Computed values

r²SCAN + spin-orbit coupling run on AlGaZnTeSe3 [No. 1], p-type conduction finished: thermopower at 600 K for a doping level of 1e+18 cm⁻³ = 604 μV/K, thermopower at 600 K for a doping level of 1e+19 cm⁻³ = 408 μV/K, thermopower at 600 K for a doping level of 1e+20 cm⁻³ = 231 μV/K, thermopower at 600 K for a doping level of 1e+21 cm⁻³ = 106 μV/K
r²SCAN + spin-orbit coupling run on C6H4Cu2N4S2 [No. 14], p-type conduction (remark: The undoped crystal's own electrons and holes change the coefficient by 10 μV/K or more up to 10¹⁹ per cm³ at 900 K, and the second set's often at heavier doping and lower temperature too. Those values hang on the gap, and on giving electrons and holes the same relaxation time. r2SCAN usually makes a gap too narrow. HSE06 gives these bands a gap of 2.05 eV) finished: thermopower at 600 K for a doping level of 1e+18 cm⁻³ = 738 μV/K, thermopower at 600 K for a doping level of 1e+19 cm⁻³ = 541 μV/K, thermopower at 600 K for a doping level of 1e+20 cm⁻³ = 344 μV/K, thermopower at 600 K for a doping level of 1e+21 cm⁻³ = 160 μV/K